With r2SCAN, we obtain for intermetallic Fe$_2$Zn$_3$ (I4/mmm) a total magnetic moment per atom of 1.03 Bohr magnetons per atom.
Calculations on MgHg3Se4 (P-43m) with r2SCANh yield a computed VBM–CBM gap of 0.76 eV.
With r2SCAN, we obtain for Ti4AlCO2 (P63/mmc) an incompressibility of 193 GPa.
Calculations on the (103) surface of bismuth indium telluride (BiIn$_2$Te$_3$) (Immm) with RPBE yield an electron work function of 4.30 eV.
With r2SCAN, we obtain for the Zn$_5$Se$_4$S (130) surface (I$\bar{4}$) a surface energy σ of 0.60 J/m2.
With r2SCAN+rVV10, averaged at 300 K, we obtain for sodium scandium hafnium oxide (NaScHfO$_4$) (Pmc2$_1$) a mean hole effective mass m$_h$* of 1.95 m₀.
Calculations on ScCrTeO$_6$ (P$\bar{3}$1c) with HSE06 yield a formation energy from the elements of -2.16 eV atom⁻¹.
With r2SCAN+U, with HSE06's ε∞, we obtain for La2NiO4 (Cmce) a static ε$_r$ of 30.5.
With r2SCAN+rVV10, we obtain for Zn$_2$AsN$_3$ (Cmc2$_1$) a density ρ of 6.02 g/cm3, a ΔE vs. competing phases of -41 meV/atom and a cohesive energy of 3.62 eV atom⁻¹.
Calculations on the (001) surface of Sr2CuO3 (Immm) with r2SCAN+U+rVV10 yield a surface energy σ of 0.84 J/m2.
With LDA, we obtain for platinum boride (Pt$_{13}$B$_2$) (P$\bar{1}$) a total magnetic moment per atom of 0.00 Bohr magnetons per atom.
Calculations on the (10$\bar{1}$1) surface of tantalum selenide (Ta$_3$Se$_4$) (R$\bar{3}$) with r2SCAN+rVV10 yield an electron work function of 4.71 eV.